* NiIrCaSi2 (space group I-4m2): PBEsol near-Fermi-level density of states (DOS, window half-width ≈ 0.2 eV) 0.544 states/eV per atom, Hill-averaged shear modulus G_H 67.01 GPa, E_VRH 171.4 GPa, elastic stiffness constant C11 203.8 GPa, elastic stiffness constant C12 69.03 GPa, elastic stiffness constant C13 103.2 GPa
* BiAl4InSb4 (space group Cm): PET-MAD-S 1.6+D3(BJ) (machine-learned potential) Hill-averaged shear modulus G_H 24.56 GPa, E_VRH 63.21 GPa, Poisson's ratio (Voigt–Reuss–Hill average) 0.286, polycrystalline longitudinal sound velocity 4.057 km/s, transverse elastic wave velocity in the polycrystal 2.219 km/s, Debye temperature from elastic constants 235.6 K
* Rh2YLa (space group Pm): r2SCAN calculated density 8.079 g/cm^3, average nearest-neighbour interatomic distance 2.866 angstrom, mean separation ⟨d⟩ between lanthanum and its 7 closest neighbors 3.009 angstrom, mean separation ⟨d⟩ between yttrium and its 7 closest neighbors 2.985 angstrom
* Zn4TiZr (space group F-43m), biaxial ε_∥ = +2.25%, (001) plane: PBEsol mean atomic volume 16 Å³/atom
* V2Ru3In (space group P4/mmm): WC near-Fermi-level density of states (DOS, window half-width ≈ 0.2 eV) 0.998 states/eV per atom
* ZnCaBaSe3 (space group Cmcm): PBEsol hole effective mass (harmonic mean over directions) 0.415 m₀
* InTi2N (space group R3m): PBEsol+SOC (remark: doubtful: it includes the strain energy of another functional's geometry) ΔH_f -1.2 eV/atom
* ZrNb2N (space group P4/nmm): PBEsol ΔH_f -0.9 eV/atom
* NiPd2Sc3 (space group P4/mmm), ε_[110] = -3%, uniaxial: r2SCAN softest optical mode frequency at q = 0 (negative if unstable) 72.49 cm-1
* LiCsTeO4 (space group F-43m): r2SCAN (remark: doubtful) hole effective mass (harmonic mean over directions) 2.527 m₀
* Zn2Be3SeTe4 (space group R3m): PBEsol (remark: without LO-TO splitting) top zone-centre optical mode 521 cm-1
* CaAuZn2Sn (space group I4mm): PBEsol near-Fermi-level density of states (DOS, window half-width ≈ 0.2 eV) 0.425 states/eV per atom, direction-averaged ω_p 6.184 eV, unscreened plasma energy in the basal plane 5.895 eV, free-carrier plasma energy in the c direction 6.726 eV, (ρλ)_avg over directions 11.46 10⁻¹⁶ Ω m², in-plane ρλ product 11.77 10⁻¹⁶ Ω m²
* GaIn4Sb5 (space group I-4): HSE06 calculated smallest direct gap 0.323 eV [measured: Ga0.2In0.8Sb (alloy, F-43m): band gap = 0.23 eV (polycrystal, 300 K, electrical and optical)]
* In4NP2As (space group Pmm2): PET-OMAD-S (machine-learned potential) mean atomic volume 23 Å³/atom
* GaIr3YGd (space group R3m), under an applied pressure of 12 GPa: r2SCAN (remark: without LO-TO splitting) top zone-centre optical mode 307 cm-1
* AlScMnS2Se2 (space group P1): LDA+U magnetic moment per atom 0.7 μ_B/atom